Computed values

Task: estimate the r²SCAN result for a Zn atom (neighbours O at 1.97, 2.05 and 2.18 Å; H at 1.72 and 1.77 Å; nearest metal Zn at 2.69 Å; 1.7 Å from the defect) at an O vacancy holding two H (charge 0; as two H on metals; the missing O was bonded to 1 Ga and 3 Zn; nearest metals Zn at 1.7 Å, Zn at 1.9 Å, Zn at 2.5 Å, Ga at 3.1 Å and In at 3.4 Å) in amorphous form of InGaZnO4 (remark: such values missed their lab check; a learned potential made the glass; the sign means little, as η is near 1).
Answer: ⁶⁷Zn quadrupolar coupling constant C_Q 11.0 MHz and ηQ 0.95